Q: What does DFT (r2SCAN) give for TaNiB (tantalum nickel boride) (P3̄m1)?
A: The crystallographic density D_x is 11.84 g/cm3, the formation energy with respect to competing phases is 396 meV/atom, the E_coh per atom is 6.54 eV/atom and the DOS at E_F is 0.54 per eV per atom.

Q: What does DFT (r2SCAN) give for Ta3Ru (P4/mmm)?
A: The crystallographic density D_x is 15.91 g/cm3, the formation energy with respect to competing phases is -28 meV/atom, the E_coh per atom is 7.85 eV/atom and the DOS at E_F is 0.36 per eV per atom.

Task: estimate the DFT (r2SCAN) result for Heusler Ru₂TiAl.
Answer: crystallographic density D_x 8.30 g/cm3, formation energy with respect to competing phases -3 meV/atom, E_coh per atom 6.05 eV/atom and DOS at E_F 0.88 per eV per atom

In the lab, KTaO3 (cubic perovskite, Pm-3m) shows a density of 7.022 g/cm³ (calculated from crystal structure).
Task: estimate the DFT (r2SCAN) result for KTaO₃ (potassium tantalum oxide) (R3̄).
Answer: crystallographic density D_x 5.85 g/cm3, formation energy with respect to competing phases 49 meV/atom and E_coh per atom 6.34 eV/atom

Q: What does DFT (r2SCAN) give for TiNi5Al2 (Cmmm)?
A: The crystallographic density D_x is 6.98 g/cm3, the formation energy with respect to competing phases is 105 meV/atom, the E_coh per atom is 4.86 eV/atom and the DOS at E_F is 0.62 per eV per atom.

Task: estimate the DFT (r2SCAN) result for BeGa₂SnP₄ (beryllium gallium tin phosphide) (I4̄2m).
Answer: crystallographic density D_x 4.05 g/cm3, formation energy with respect to competing phases 1 meV/atom and E_coh per atom 3.70 eV/atom

Task: estimate the DFT (r2SCAN) result for Zr₃SiB₅ (P6̄2m).
Answer: crystallographic density D_x 5.85 g/cm3, formation energy with respect to competing phases 140 meV/atom, E_coh per atom 6.71 eV/atom and DOS at E_F 0.22 per eV per atom

Task: estimate the DFT (r2SCAN) result for HoB3 (Pmc21).
Answer: crystallographic density D_x 7.57 g/cm3, formation energy with respect to competing phases 53 meV/atom and DOS at E_F 0.14 per eV per atom

Task: estimate the DFT (r2SCAN) result for BaC₆ (barium carbide) (P6₃/mmc).
Answer: crystallographic density D_x 4.07 g/cm3, formation energy with respect to competing phases -27 meV/atom, E_coh per atom 6.96 eV/atom and DOS at E_F 0.21 per eV per atom

Q: What does r²SCAN+rVV10 give for WTe₃O₁₂ (R3̄)?
A: The crystallographic density D_x is 6.81 g/cm3, the formation energy with respect to competing phases is 9 meV/atom and the E_coh per atom is 4.47 eV/atom.

Task: estimate the DFT (r2SCAN) result for Ir₄Zn₂GaAl intermetallic (P4/mmm).
Answer: crystallographic density D_x 15.29 g/cm3, formation energy with respect to competing phases 2 meV/atom and E_coh per atom 5.28 eV/atom

Task: estimate the DFT (r2SCAN) result for Ga₂Ti₇O₆ (gallium titanium oxide) (C2/m).
Answer: crystallographic density D_x 5.34 g/cm3, formation energy with respect to competing phases -12 meV/atom, E_coh per atom 6.05 eV/atom and DOS at E_F 0.33 per eV per atom

Task: estimate the DFT (r2SCAN) result for Ti₂AlSi₂ (titanium aluminum silicide) (Pmmn).
Answer: crystallographic density D_x 4.00 g/cm3, formation energy with respect to competing phases 48 meV/atom, E_coh per atom 5.07 eV/atom and DOS at E_F 0.51 per eV per atom

Q: What does DFT (r2SCAN) give for Ca4Sn3Ge (Pmm2)?
A: The crystallographic density D_x is 4.23 g/cm3, the E_coh per atom is 3.48 eV/atom and the DOS at E_F is 0.38 per eV per atom.

Q: What does DFT (PBEsol) give for Zr₆Re₆AlSi₅ (zirconium rhenium aluminum silicide) (P6̄2m)?
A: The crystallographic density D_x is 10.63 g/cm3, the formation energy with respect to competing phases is 30 meV/atom and the DOS at E_F is 0.46 per eV per atom.

Q: What does DFT (r2SCAN) give for Ti₃In intermetallic (I4/mmm) (spin polarisation off)?
A: The crystallographic density D_x is 5.96 g/cm3, the E_coh per atom is 4.29 eV/atom and the DOS at E_F is 0.73 per eV per atom.

Task: estimate the DFT (r2SCAN) result for ZrTaSi (zirconium tantalum silicide) (Fmmm).
Answer: crystallographic density D_x 9.56 g/cm3, formation energy with respect to competing phases 71 meV/atom, E_coh per atom 6.82 eV/atom and DOS at E_F 0.51 per eV per atom

In the lab, MgSiN2 (Pna21) shows a density of 3.12 g/cm³ (X-ray density, X-ray powder diffraction).
Task: estimate the DFT (r2SCAN) result for orthorhombic MgSiN2 (Pna21).
Answer: crystallographic density D_x 3.16 g/cm3, formation energy with respect to competing phases -216 meV/atom and E_coh per atom 5.36 eV/atom

Q: What does DFT (r2SCAN) give for Ba₇SrPb₄Ti₄O₂₄ (R3̄m)?
A: The crystallographic density D_x is 7.25 g/cm3, the formation energy with respect to competing phases is 28 meV/atom and the E_coh per atom is 5.50 eV/atom.

Task: estimate the r²SCAN+rVV10 result for La13P12Br3 (I4/m).
Answer: crystallographic density D_x 4.76 g/cm3 and E_coh per atom 5.39 eV/atom

Q: What does DFT (r2SCAN) give for Zr4Zn2O (C2/m)?
A: The crystallographic density D_x is 6.92 g/cm3, the formation energy with respect to competing phases is 26 meV/atom, the E_coh per atom is 5.10 eV/atom and the DOS at E_F is 0.87 per eV per atom.

Task: estimate the DFT (r2SCAN) result for Ta₂N₃Cl (Fmmm).
Answer: crystallographic density D_x 7.61 g/cm3, formation energy with respect to competing phases 223 meV/atom, E_coh per atom 6.38 eV/atom and DOS at E_F 0.08 per eV per atom

Task: estimate the DFT (r2SCAN) result for Y2B2O (R-3m).
Answer: crystallographic density D_x 5.57 g/cm3, formation energy with respect to competing phases -1 meV/atom, E_coh per atom 6.36 eV/atom and DOS at E_F 0.28 per eV per atom

Task: estimate the DFT (r2SCAN) result for TiCrB3 (Cmcm).
Answer: crystallographic density D_x 5.14 g/cm3, formation energy with respect to competing phases 48 meV/atom, E_coh per atom 6.14 eV/atom and DOS at E_F 0.46 per eV per atom

Q: What does DFT (r2SCAN) give for SrPbCdO₄ (strontium lead cadmium oxide) (Pmc2₁)?
A: The crystallographic density D_x is 7.88 g/cm3, the formation energy with respect to competing phases is 4 meV/atom and the E_coh per atom is 4.17 eV/atom.

Q: What does DFT (r2SCAN) give for V₂SiO₄ (Imma)?
A: The crystallographic density D_x is 4.56 g/cm3, the formation energy with respect to competing phases is 25 meV/atom and the E_coh per atom is 6.22 eV/atom.

Task: estimate the r²SCAN+rVV10 result for ScInTeO₆ (P321).
Answer: crystallographic density D_x 5.89 g/cm3, formation energy with respect to competing phases 1 meV/atom and E_coh per atom 5.15 eV/atom

Task: estimate the DFT (r2SCAN) result for BaGe (barium monogermanide) (Cmcm).
Answer: crystallographic density D_x 5.27 g/cm3, formation energy with respect to competing phases -30 meV/atom, E_coh per atom 3.67 eV/atom and DOS at E_F 0.22 per eV per atom

Task: estimate the DFT (r2SCAN) result for Mg₂Zn₂InNS₄ (Pca2₁).
Answer: crystallographic density D_x 3.67 g/cm3 and E_coh per atom 3.56 eV/atom

Q: What does DFT (r2SCAN) give for PbY₂SnTa₂O₁₂ (P2/c)?
A: The crystallographic density D_x is 7.77 g/cm3, the formation energy with respect to competing phases is 15 meV/atom and the E_coh per atom is 6.41 eV/atom.

Q: What does DFT (r2SCAN) give for Ta3WC3 (R3m)?
A: The crystallographic density D_x is 15.07 g/cm3, the formation energy with respect to competing phases is 39 meV/atom, the E_coh per atom is 8.36 eV/atom and the DOS at E_F is 0.27 per eV per atom.

Experiment gives Y2SiO5 (C2/c) a density of 4.44 g/cm³ (monoclinic C2/c, single crystal).
Q: What does DFT (r2SCAN) give for X2-yttrium monosilicate (C2/c)?
A: The crystallographic density D_x is 4.43 g/cm3, the formation energy with respect to competing phases is -36 meV/atom and the E_coh per atom is 7.04 eV/atom.